DFT results

Calculations on the (110) BCC Ta/(111) FCC Cu stack (most stable of 3 small samples, stacked bottom to top, 10:14 surface unit cells, max. strain 1.6%, 9° twist between close-packed directions, the two interfacial planes randomly intermixed (~50% of atoms exchanged)) with LAK + Landauer transport (remark: the same calculation in r2SCAN missed its lab check on sharp joins of pure metals; the mixing is imposed, and needn't be stable) yield a specific resistance of 1.18 fΩ m², a mean electron reflection probability (incident from the lower Ta) of 68.4 %, a mean electron reflection probability (incident from the upper Cu) of 53.7 % and a Landauer conductance per area of 0.5170 ×10¹⁵ S/m². Calculations on Si-terminated PtSi(011) with one Pt atom 4.0 Å below the surface replaced by P (crystal axes b, a, c in order of increasing length) with rev-vdW-DF2 yield a height of P above the clean surface's top atoms of -4.01 Å, a displacement of P from the lattice site of 0.58 Å, a distance from P to the nearest Si of 2.25 Å, a distance from P to the nearest Pt of 2.50 Å, a Bader charge of P of -1.08 e and a largest displacement of a host atom of 0.33 Å.